Computed values

With r2SCAN with HSE06's shift, we obtain for a-Se₉₅Ag₅ (remark: a learned potential made the glass; this method failed a lab check: Tauc gap, between like materials) a theoretical Tauc band gap of 1.087 eV.